Computed values

gas-phase dissociative electron attachment e⁻ + Ti(OMe)3 → Ti(OMe)2⁻ + OCH3 / B2GP-PLYP-D3(BJ)//ωB97X-D3(BJ) (remark: not checked against measurements; spin-contaminated) / thermochemical threshold at 0 K 4.25 eV
cleavage of the MnO–Br bond in gas-phase MnOBr / PBE0-D3(BJ)//ωB97X-D3(BJ) (remark: not checked against measurements) / energy required to break the bond at T = 0 K 3.14 eV
gaseous TaHCl4 / ωB97X-D3(BJ) / electric dipole moment 0.38 D
OH-terminated amorphous Al2O3 (7.2 groups/nm²) with Mo(C6H6)* from Mo(C6H6)2 adsorption (C6H6 given off as the byproduct), reaction Mo(C6H6)* + H2 → MoH(C6H6)* + H* (with that H on an atom that held the fragment), 1.11 nm² cell, gas at 10 Pa / transition-state theory on optB88-vdW//r2SCAN+rVV10 (remark: not checked against measurements; a lower path may exist; one patch of a glass that a learned potential made; the precursor's own reaction is doubtful; the product can fall back, so it assumes a further step that takes 1 s; the saddle may be that of another motion; the slab has a lower form; with estimated vibrations) / log10(net TOF / s⁻¹) at 150 °C, without competing reactions -21.4 / log10(net TOF / s⁻¹) at 250 °C, without competing reactions -19.5 / log10(net TOF / s⁻¹) at 350 °C, without competing reactions -18.2 / log10(net TOF / s⁻¹) at 450 °C, without competing reactions -17.2
H-terminated Si0.5Ge0.5(100)-(2×1) with one H per dimer atom, etch step (*Si)2Ge(OH)2 + H2O(g) → (*Si)Ge(OH)3 + *SiH (H2O breaking the Ge-Si back bond; once the site has reacted with 1 H2O), at the Ge that starts bonded to O at 1.79, O at 1.80, Si at 2.40 and Si at 2.41 Å, whose 2.41 Å bond breaks, 1.22 nm² cell / r2SCAN+rVV10 (remark: this method missed its lab check on barriers; one random arrangement of the alloy) / E(TS) − E(adsorbed reactants) 1.71 eV / E(TS) − E(separated reactants) 1.19 eV / energy barrier for the reverse reaction 1.24 eV
non-crystalline InGaZnO4 carrying 6.9 OH per nm² of surface, surface O atom (bonded to Ga and In, and to C of the adsorbate; 2.6 Å below the adsorbate-free surface's top heavy atom) beside intact adsorbed CO, coverage 0.86 per nm² / HSE06 ΔSCF on r2SCAN+rVV10 geometries (remark: its lab check passed, but had no case like this; one small patch, and a learned potential made the glass; the surface is metastable, as it has a lower form; at best metastable, as a reacted form is lower; a bond of the surface opens) / binding energy Eb of the oxygen 1s level with respect to the vacuum level of the surface without adsorbates (calibrated to one measured line) 536.64 eV / oxygen 1s core-electron binding energy shift (ΔCEBE) from the same level in the substrate 2.10 eV
the aqueous cleavage of the Si-C bond of SiF3-CH3 (a cluster model of a low-k organosilicate) by OH⁻, 4 further explicit waters, etchant at 1 mol/L, associative path / r2SCAN-D4/SMD//B3LYP-D4 (remark: this method missed its lab check) / Gibbs free energy of association of the separated reactants into the reactant complex at 25 °C 31.8 kJ/mol / Gibbs free energy of the first intermediate (adduct) relative to the separated reactants at 25 °C -39.3 kJ/mol / free energy of the second transition state (formation of the Si–O bond) relative to the isolated reactants at 25 °C 5.4 kJ/mol / Gibbs free energy of the second intermediate (adduct) relative to the separated reactants at 25 °C 1.2 kJ/mol / Gibbs energy of the third transition state relative to the separated reactants (Si-C breaks and H transfer, 25 °C) 84.8 kJ/mol / free energy of the product complex with respect to the isolated reactants at 25 °C -146.2 kJ/mol
fcc Cu Σ7(111) twist GB with a solute Al atom, substituting on the most open Cu site, one solute atom per 1.16 nm² / r2SCAN meta-GGA (remark: this method missed its lab check) / solute segregation energy, referenced to a substitutional site in bulk Cu (negative values favour segregation) -0.01 eV